Computed values

Within DFT (PBEsol), a neutral interstitial hydrogen atom in Al3N2As [P63mc] (48-atom cell, from the pure elements) is found to have a ΔE_f of 0.30 eV.